{"formula": "Ca₂PtO₄", "sg": "Imma", "xc": "r²SCAN", "electron density-of-states effective mass [m₀]": 3.5, "300 K effective density of conduction-band states NC [cm^-3]": 1.7e+20, "energy of the next conduction band above the lowest one [eV]": 0.00, "mh [m₀]": 1.8, "hole density-of-states effective mass [m₀]": 1.8, "valence band effective density of states Nv at room temperature [cm^-3]": 5.9e+19}
{"formula": "C₁₁H₁₁Br₂NO₅", "sg": "P1̄", "xc": "r2SCAN+rVV10", "electron density-of-states effective mass [m₀]": 8.1, "300 K effective density of conduction-band states NC [cm^-3]": 5.8e+20, "energy of the next conduction band above the lowest one [eV]": 0.47, "mh [m₀]": 9.8, "hole density-of-states effective mass [m₀]": 7.1, "valence band effective density of states Nv at room temperature [cm^-3]": 4.7e+20}
{"formula": "Na₈As₂S", "sg": "C2/m", "xc": "r²SCAN", "electron density-of-states effective mass [m₀]": 0.14, "300 K effective density of conduction-band states NC [cm^-3]": 1.4e+18, "energy of the next conduction band above the lowest one [eV]": 1.88, "mh [m₀]": 0.88, "hole density-of-states effective mass [m₀]": 1.9, "valence band effective density of states Nv at room temperature [cm^-3]": 6.5e+19}
{"formula": "KFe(CO₃)₂", "sg": "R3̄", "xc": "r2SCAN+U", "electron density-of-states effective mass [m₀]": 14, "300 K effective density of conduction-band states NC [cm^-3]": 1.4e+21, "spacing of the two lowest conduction bands in the spin channel of the CBM [eV]": 0.03, "mh [m₀]": 4.7, "hole density-of-states effective mass [m₀]": 7.6, "valence band effective density of states Nv at room temperature [cm^-3]": 5.2e+20}
{"formula": "SeF", "sg": "P1", "xc": "r2SCAN+rVV10", "electron density-of-states effective mass [m₀]": 1.4, "300 K effective density of conduction-band states NC [cm^-3]": 4.1e+19, "energy of the next conduction band above the lowest one [eV]": 1.09, "mh [m₀]": 1.1, "hole density-of-states effective mass [m₀]": 2.9, "valence band effective density of states Nv at room temperature [cm^-3]": 1.2e+20}
{"formula": "K2NiTe2", "sg": "Immm", "xc": "r2SCAN+rVV10", "electron density-of-states effective mass [m₀]": 2.6, "300 K effective density of conduction-band states NC [cm^-3]": 1e+20, "energy of the next conduction band above the lowest one [eV]": 2.23, "mh [m₀]": 2.5, "hole density-of-states effective mass [m₀]": 3.4, "valence band effective density of states Nv at room temperature [cm^-3]": 1.6e+20}
{"formula": "NbP₂NCl₁₂", "sg": "C2/c", "xc": "r2SCAN+rVV10", "electron density-of-states effective mass [m₀]": 8.1, "300 K effective density of conduction-band states NC [cm^-3]": 5.8e+20, "energy of the next conduction band above the lowest one [eV]": 0.00, "mh [m₀]": 14, "hole density-of-states effective mass [m₀]": 13, "valence band effective density of states Nv at room temperature [cm^-3]": 1.2e+21}
{"formula": "Zr(C₂O₄)(OH)₂", "sg": "C2/c", "xc": "r²SCAN", "electron density-of-states effective mass [m₀]": 2.9, "300 K effective density of conduction-band states NC [cm^-3]": 1.2e+20, "energy of the next conduction band above the lowest one [eV]": 0.35, "mh [m₀]": 2.8, "hole density-of-states effective mass [m₀]": 5.8, "valence band effective density of states Nv at room temperature [cm^-3]": 3.5e+20}
{"formula": "LaVN₃", "sg": "P1", "xc": "r²SCAN", "electron density-of-states effective mass [m₀]": 2.9, "300 K effective density of conduction-band states NC [cm^-3]": 1.2e+20, "energy of the next conduction band above the lowest one [eV]": 0.11, "mh [m₀]": 3.0, "hole density-of-states effective mass [m₀]": 4.7, "valence band effective density of states Nv at room temperature [cm^-3]": 2.6e+20}
{"formula": "double perovskite Ca₂MgIrO₆", "xc": "r²SCAN", "electron density-of-states effective mass [m₀]": 2.4, "300 K effective density of conduction-band states NC [cm^-3]": 9.4e+19, "spacing of the two lowest conduction bands in the spin channel of the CBM [eV]": 0.27, "mh [m₀]": 2.4, "hole density-of-states effective mass [m₀]": 2.3, "valence band effective density of states Nv at room temperature [cm^-3]": 8.8e+19}
{"formula": "YBi₂O₄Br", "sg": "P4/mmm", "xc": "r²SCAN", "electron density-of-states effective mass [m₀]": 0.28, "300 K effective density of conduction-band states NC [cm^-3]": 3.8e+18, "energy of the next conduction band above the lowest one [eV]": 2.04, "mh [m₀]": 0.98, "hole density-of-states effective mass [m₀]": 1.9, "valence band effective density of states Nv at room temperature [cm^-3]": 6.4e+19}
{"formula": "Na₂BaNp₂O₇", "sg": "I4/mmm", "xc": "r²SCAN", "electron density-of-states effective mass [m₀]": 7.1, "300 K effective density of conduction-band states NC [cm^-3]": 4.8e+20, "spacing of the two lowest conduction bands in the spin channel of the CBM [eV]": 0.04, "mh [m₀]": 2.7, "hole density-of-states effective mass [m₀]": 3.9, "valence band effective density of states Nv at room temperature [cm^-3]": 1.9e+20}
{"formula": "EuHAt", "sg": "P4/nmm", "xc": "r2SCAN+rVV10", "electron density-of-states effective mass [m₀]": 0.51, "300 K effective density of conduction-band states NC [cm^-3]": 9.1e+18, "spacing of the two lowest conduction bands in the spin channel of the CBM [eV]": 0.00, "separation between the spin-up and spin-down conduction band minima [eV]": 0.47, "mh [m₀]": 28, "hole density-of-states effective mass [m₀]": 24}
{"formula": "CsTlZnCl₄", "sg": "P2₁/m", "xc": "r2SCAN+rVV10", "electron density-of-states effective mass [m₀]": 1.7, "300 K effective density of conduction-band states NC [cm^-3]": 5.4e+19, "energy of the next conduction band above the lowest one [eV]": 0.19, "mh [m₀]": 1.5, "hole density-of-states effective mass [m₀]": 2.3, "valence band effective density of states Nv at room temperature [cm^-3]": 8.6e+19}
{"formula": "Li₃LaSe₃", "sg": "R3̄", "xc": "r²SCAN", "electron density-of-states effective mass [m₀]": 4.5, "300 K effective density of conduction-band states NC [cm^-3]": 2.4e+20, "energy of the next conduction band above the lowest one [eV]": 0.10, "mh [m₀]": 1.5, "hole density-of-states effective mass [m₀]": 2.3, "valence band effective density of states Nv at room temperature [cm^-3]": 8.7e+19}
{"formula": "Na₄WO₅", "sg": "P1̄", "xc": "r²SCAN", "electron density-of-states effective mass [m₀]": 8.5, "300 K effective density of conduction-band states NC [cm^-3]": 6.2e+20, "energy of the next conduction band above the lowest one [eV]": 0.03, "mh [m₀]": 23, "hole density-of-states effective mass [m₀]": 19, "valence band effective density of states Nv at room temperature [cm^-3]": 2.1e+21}
{"formula": "SrCaSiO₄", "sg": "P2₁/m", "xc": "r²SCAN", "electron density-of-states effective mass [m₀]": 0.52, "300 K effective density of conduction-band states NC [cm^-3]": 9.3e+18, "energy of the next conduction band above the lowest one [eV]": 1.30, "mh [m₀]": 3.4, "hole density-of-states effective mass [m₀]": 5.4, "valence band effective density of states Nv at room temperature [cm^-3]": 3.1e+20}
{"formula": "Sc2GaF9", "sg": "P-3m1", "xc": "r²SCAN", "electron density-of-states effective mass [m₀]": 16, "300 K effective density of conduction-band states NC [cm^-3]": 1.7e+21, "energy of the next conduction band above the lowest one [eV]": 0.00, "mh [m₀]": 3.9, "hole density-of-states effective mass [m₀]": 17, "valence band effective density of states Nv at room temperature [cm^-3]": 1.7e+21}
{"formula": "BaSn₃Te₄", "sg": "Cmmm", "xc": "r2SCAN+rVV10", "electron density-of-states effective mass [m₀]": 0.21, "300 K effective density of conduction-band states NC [cm^-3]": 2.5e+18, "energy of the next conduction band above the lowest one [eV]": 0.02, "mh [m₀]": 0.086, "hole density-of-states effective mass [m₀]": 0.086, "valence band effective density of states Nv at room temperature [cm^-3]": 6.3e+17}
{"formula": "FrLaS2", "sg": "P63/mmc", "xc": "r2SCAN+rVV10", "electron density-of-states effective mass [m₀]": 1.4, "300 K effective density of conduction-band states NC [cm^-3]": 3.9e+19, "energy of the next conduction band above the lowest one [eV]": 0.27, "mh [m₀]": 2.8, "hole density-of-states effective mass [m₀]": 4.4, "valence band effective density of states Nv at room temperature [cm^-3]": 2.3e+20}
{"formula": "EuZnIO6", "sg": "P312", "xc": "r²SCAN", "electron density-of-states effective mass [m₀]": 7.4, "300 K effective density of conduction-band states NC [cm^-3]": 5.1e+20, "spacing of the two lowest conduction bands in the spin channel of the CBM [eV]": 2.80, "separation between the spin-up and spin-down conduction band minima [eV]": 2.68, "mh [m₀]": 3.2, "hole density-of-states effective mass [m₀]": 3.4}
{"formula": "C₁₈H₁₀Cl₈CuF₄N₂S₂", "sg": "P1̄", "xc": "r2SCAN+rVV10", "electron density-of-states effective mass [m₀]": 7.2, "300 K effective density of conduction-band states NC [cm^-3]": 4.9e+20, "spacing of the two lowest conduction bands in the spin channel of the CBM [eV]": 1.22, "separation between the spin-up and spin-down conduction band minima [eV]": 1.27, "mh [m₀]": 12, "hole density-of-states effective mass [m₀]": 4.5}
{"formula": "KCeGeSe4", "sg": "P21", "xc": "r2SCAN+rVV10", "electron density-of-states effective mass [m₀]": 5.2, "300 K effective density of conduction-band states NC [cm^-3]": 3e+20, "spacing of the two lowest conduction bands in the spin channel of the CBM [eV]": 0.00, "separation between the spin-up and spin-down conduction band minima [eV]": 0.18, "hole density-of-states effective mass [m₀]": 13, "valence band effective density of states Nv at room temperature [cm^-3]": 1.1e+21}
{"formula": "GaSbO3", "sg": "Pcca", "xc": "r²SCAN", "electron density-of-states effective mass [m₀]": 0.38, "300 K effective density of conduction-band states NC [cm^-3]": 6e+18, "energy of the next conduction band above the lowest one [eV]": 1.51, "mh [m₀]": 1.2, "hole density-of-states effective mass [m₀]": 1.3, "valence band effective density of states Nv at room temperature [cm^-3]": 3.8e+19}